Task: estimate the r²SCAN result for HfNbFe₂ [Fm3̄m].
Answer: net magnetic moment μ 0.0 μB per atom

Task: estimate the r²SCAN result for Ca₂Ir₅B₄ [Fmmm].
Answer: unscreened Drude plasma energy 3.51 eV, lowest of the three principal unscreened plasma energies 3.09 eV, ħω of the lowest plasmon 11.09 eV, solar-weighted absorptance of an optically thick sample 51 %, VLT (10 nm film) 25 % and hyperbolic window width 0.00 eV

Task: estimate the r²SCAN+U shifted to the HSE06 gap result for Ac2MgMnO6 [Fm-3m].
Answer: direct optical absorption onset E_onset at 10 μm⁻¹ 4.60 eV, direct absorption coefficient at 589 nm 0.00 per μm and limiting efficiency of a 0.5-micrometre-thick solar cell based on the direct absorption spectrum 0.0 %

Q: What does r²SCAN give for Zr₄InBiN₂ [P6̄m2]?
A: The volume-normalized absorption cross section of a small nanosphere in water (400–700 nm) is 16 μm²/μm³ and the volume-normalized absorption cross section of a small nanosphere in water (700–1350 nm) is 5.1 μm²/μm³.

Task: estimate the r²SCAN+rVV10 result for LiBe2AlTe4 [I-42m].
Answer: VB1–VB2 splitting 0.00 eV

Task: estimate the r²SCAN+U result for LiEuNiF6 [P-31c].
Answer: hull distance 41 meV/atom and theoretical density 4.90 g cm⁻³

Q: What does r²SCAN give for La9YMg2 [P4/mmm]?
A: The shortest La–La distance is 3.63 angstrom, the minimum lanthanum–magnesium bond distance d_min is 3.64 angstrom and the minimum lanthanum–yttrium bond distance d_min is 3.68 angstrom.

Task: estimate the r²SCAN result for TiNbAlC [P63mc].
Answer: average interband ε₂ between 800 and 2500 nm 28

Task: estimate the r²SCAN result for La₃NiPt₂ [Pnma].
Answer: average Bader charge of La 1.35 e, average Bader charge of Ni -0.64 e and average Bader charge of Pt -1.71 e

Task: estimate the r²SCAN result for NbV₂Al [Fm3̄m] (remark: may be wrong, to judge by measurements).
Answer: antiferromagnetic-to-paramagnetic transition temperature 2910 K, magnetic transition temperature (MFA) 3590 K, Weiss constant θ -2060 K, bandwidth of spin-wave excitations 996 meV and maximum spin-wave velocity 250 km/s

Task: estimate the r²SCAN result for Ni₁₂ZnGa₃ [P4/mmm].
Answer: cell volume per atom 11 Å3/atom

Task: estimate the r²SCAN+U result for Zn₂CoWO₆ [R3].
Answer: hull distance 57 meV/atom and theoretical density 7.26 g cm⁻³

Task: estimate the r²SCAN result for LiLa₅Si₄ON₁₀ [P1].
Answer: ratio of bulk modulus to shear modulus 1.86, longitudinal sound velocity 6.63 km/s, transverse sound velocity 3.71 km/s, mean sound velocity v_m 4.13 km/s, Debye temperature 514 K and κ_L,min 1.4 W/m-K

Task: estimate the r²SCAN result for BaMg₄Sn₃ [P4/mmm].
Answer: 450 nm reflectance 60 %, 550 nm reflectance 54 %, 633 nm reflectance 50 % and 650 nm reflectance 49 %

Task: estimate the r²SCAN+rVV10 result for SrPtAuBi2 [P21/m].
Answer: ε″ (interband, 0.5 eV) 84, ε″ (interband, 0.75 eV) 45, ε″ (interband, 1 eV) 25, ε″ (interband, 1.25 eV) 18, ε″ (interband, 1.5 eV) 14 and ε″ (interband, 2 eV) 17

Task: estimate the r²SCAN+rVV10 shifted to the HSE06 gap result for Tl₂YScS₄ [P2/m].
Answer: refractive index n_a at 589 nm 2.82, n (E ∥ b, λ = 589 nm) 2.83 and refractive index along c* at a wavelength of 589 nm 2.97

Task: estimate the r²SCAN result for Ra₃Y₂O₅Cl₂ [I4/mmm].
Answer: electron effective mass in the ab plane 0.44 m₀ and electron effective mass along c 0.64 m₀

Q: What does r²SCAN give for CoNi14Pd [Amm2]?
A: The magnitude of C_Q(Pd) is 8.45 MHz and the position of the highest-frequency peak in the palladium NQR spectrum is 2.33 MHz.

Q: What does r²SCAN give for BaAg3In2 [Cmcm]?
A: The DOS(E_F) is 0.51 per eV per atom.

Q: What does r²SCAN give for CoPd₇ [I4/mmm]?
A: The logarithmic volume derivative of the magnetic moment is 0.10 and the hydrostatic bulk modulus is 178 GPa.

Task: estimate the r²SCAN result for Co₃Al₂Si [P4/mmm].
Answer: net magnetic moment μ 0.2 μB per atom

Task: estimate the r²SCAN result for Ba5Hf2N6 [P-1].
Answer: stiffness coefficient c24 -6.7 GPa, stiffness coefficient c25 -4.0 GPa, stiffness coefficient c26 -5.0 GPa, stiffness coefficient c34 -2.0 GPa, stiffness coefficient c35 -0.8 GPa and stiffness coefficient c36 4.9 GPa

Q: What does r²SCAN give for ThGa₂ [P6/mmm]?
A: The 450 nm reflectance is 49 %, the 550 nm reflectance is 54 %, the 633 nm reflectance is 56 % and the 650 nm reflectance is 57 %.

Q: What does r²SCAN+U give for ZnCr₂(PO₄)₂ [C2/c]?
A: The average atomic basin volume of zinc from Bader analysis is 10.8 Å3, the average atomic basin volume of chromium from Bader analysis is 11.5 Å3, the average atomic basin volume of phosphorus from Bader analysis is 2.8 Å3 and the average atomic basin volume of oxygen from Bader analysis is 14.8 Å3.